Within r²SCAN+rVV10, the reaction O-H* + B(OEt)3 → O-B(OEt)2* + EtOH (first ligand exchange) on hydroxylated α-cristobalite SiO$_2$(101) with 4.9 single silanols per nm² (slab model with a 1.63 nm² lateral cell) (remark: this method missed its lab check on barriers; a higher saddle may lie on the way) is found to have a barrier height referenced to the adsorbed state of 0.99 eV, an E$_{TS}$ relative to separated reactants of -0.10 eV, a barrier for the back reaction of the adsorbed products of 0.91 eV and an effective energy barrier including the desorption step (largest climb from any state to any later state) of 0.99 eV.